Simulation summary

## gas-phase reaction WCl4(NMe2)2 → WCl4(NMe2) + NMe2
PBE0-D3(BJ) results
initial-state W-N bond length for the ligand that is lost: 1.970 Å
total WMBO to the leaving ligand: 1.12
compliance-based force constant of the bond that breaks: 375 N/m
net charge on the dissociating ligand in the undissociated reactant from Bader analysis: -0.20 e
vertical bond dissociation energy, electronic energy only: 282 kJ mol⁻¹

## gas-phase reaction WCl5(NMe2) → WCl5 + NMe2
PBE0-D3(BJ) results
initial-state W-N bond length for the ligand that is lost: 1.934 Å
total WMBO to the leaving ligand: 1.12
compliance-based force constant of the bond that breaks: 377 N/m
net charge on the dissociating ligand in the undissociated reactant from Bader analysis: -0.16 e
vertical bond dissociation energy, electronic energy only: 325 kJ mol⁻¹

## gas-phase reaction W(NtBu)2(NMe2)2 → W(NtBu)2(NMe2) + NMe2
PBE0-D3(BJ) results
initial-state W-N bond length for the ligand that is lost: 1.961 Å
total WMBO to the leaving ligand: 0.89
compliance-based force constant of the bond that breaks: 376 N/m
net charge on the dissociating ligand in the undissociated reactant from Bader analysis: -0.48 e
vertical bond dissociation energy, electronic energy only: 373 kJ mol⁻¹

## the gas-phase reaction WCl5(NEtMe) → WCl5 + NEtMe
PBE0-D3(BJ) results
initial-state W-N bond length for the ligand that is lost: 1.932 Å
total WMBO to the leaving ligand: 1.13
compliance-based force constant of the bond that breaks: 373 N/m
net charge on the dissociating ligand in the undissociated reactant from Bader analysis: -0.15 e
vertical bond dissociation energy, electronic energy only: 337 kJ mol⁻¹